Simulation summary

DFT (PBEsol) gives Pb4Cd3SnSe8 in Pm a calculated E<sub>LUMO</sub> − E<sub>HOMO</sub> of 0.092 eV.
DFT-LDA predicts that a neutral vacant Cr site in magnesium manganese chromium selenide MgMnCr<sub>4</sub>Se<sub>8</sub> in F-43m (28-atom supercell) has a calculated E<sub>LUMO</sub> − E<sub>HOMO</sub> of 0.000 eV.
CAM-B3LYP predicts that Ta at the Os position in Rb<sub>2</sub>OsF<sub>2</sub>Br<sub>4</sub> in C2/m (1 in every 4 substituted) has a calculated E<sub>LUMO</sub> − E<sub>HOMO</sub> of 4.220 eV, a net spin magnetic moment per cell of 7 Bohr magnetons and a maximum spin magnetic moment on a single atom of 1.715 Bohr magnetons.
DFT-LDA gives the vanadium indium selenide VIn<sub>7</sub>Se<sub>8</sub> in Pm (pair in the middle configuration) a calculated E<sub>LUMO</sub> − E<sub>HOMO</sub> of 0.099 eV.
rVV10 predicts that Sb at the vanadium position in molybdenum vanadium telluride MoVTe<sub>4</sub> in P-3m1 (1 in every 6 substituted) (remark: doubtful: the moment doesn't fit the electron count, so bands are partly filled on this k-mesh) has a calculated E<sub>LUMO</sub> − E<sub>HOMO</sub> of 0.000 eV.
HSE06 hybrid DFT gives MgMnVP<sub>2</sub>O<sub>8</sub>F<sub>2</sub> in P-1 a calculated E<sub>LUMO</sub> − E<sub>HOMO</sub> of 0.490 eV and a maximum spin magnetic moment on a single atom of 3.920 Bohr magnetons.
HSE06 hybrid DFT gives Sn at the Bi position in Ga<sub>2</sub>SbBi in P-4m2 (1 in every 8 substituted) a calculated E<sub>LUMO</sub> − E<sub>HOMO</sub> of 0.000 eV.
r2SCAN meta-GGA gives Cl at the Se position (site 1 of 5) in Zn<sub>6</sub>Se<sub>5</sub>Te in P3m1 (with 20% chlorine) (remark: doubtful: the moment doesn't fit the electron count, so bands are partly filled on this k-mesh) a calculated E<sub>LUMO</sub> − E<sub>HOMO</sub> of 0.000 eV.
HSE06 hybrid DFT gives Ti at the In position in yttrium scandium indium nitride Y<sub>2</sub>ScInN<sub>4</sub> in Pmm2 (1 in every 4 substituted) a calculated E<sub>LUMO</sub> − E<sub>HOMO</sub> of 0.000 eV.
DFT-LDA gives Cd3Hg5Te8 in Cm a calculated E<sub>LUMO</sub> − E<sub>HOMO</sub> of 0.000 eV.
DFT (PBEsol) gives Si at the P position (site 4 of 4) in B<sub>3</sub>P<sub>2</sub>Sb in P3m1 (1 in every 16 substituted) a calculated E<sub>LUMO</sub> − E<sub>HOMO</sub> of 0.000 eV.
HSE06 hybrid DFT gives Pd substituting for V in zircon-type ScVO4 in I41/amd (1 in 8) a calculated E<sub>LUMO</sub> − E<sub>HOMO</sub> of 1.824 eV, a net spin magnetic moment per cell of 1 Bohr magnetons and a maximum spin magnetic moment on a single atom of 0.337 Bohr magnetons.